Simulation summary

formula, space group, method, remark, result
Gd1 N5 Pa4, "P4/nmm, No. 129", r2SCAN, the magnetic order is undecided, "max. atomic moment 6.92 μB; spontaneous magnetization 0.53 T; magnitude of the spin polarization at the Fermi level 0.0 %; lowest energy among non-FM spin configurations, referenced to FM 0.0 meV per magnetic atom"
Ag1 C2 Na1, "P4/mmm, No. 123", HSEsol, -, ΔEf 0.48 eV atom⁻¹
Al3 Cr3 P2 Te6, "R-3m, No. 166", r2SCAN, -, density 5.16 g/cm³; cohesive energy 3.38 eV atom⁻¹
Cs2 S3 Ti1, "Cmcm, No. 63", "r²SCAN+rVV10, under hydrostatic pressure", -, bulk modulus B under hydrostatic conditions 29 GPa